* HfPdNi in I4mm, (110) surface, 11.6 Å film: r²SCAN DOS within ~0.2 eV of E_F 0.549 states/eV per atom
* V2RhC in P63/mmc, (11-20) facet, 4.2 Å film: HSE calculated energy band gap 0.0 eV